First-principles data

Crystal; Space group; Method; Remark; Mixing energy relative to CdO and CaO in the Fm3̄m structure [meV per atom]
Ca₃CdO₄; Pm3̄m, #221; LAK; doubtful: it includes the strain energy of another functional's geometry; -11.26